Computed values

Formula & Space group & System & Method & Remark & Vertical photoionisation energy for hole release from charge state -2 [eV] \\
\hline
monoclinic hafnium dioxide & #14 & Na_Hf defect, total magnetization (μB): 1 for q = -2, 0 for q = -3 & r2SCAN & one charge is never the lowest (negative U); the host also self-traps holes; such energies were too low in their lab check & 2.12 \\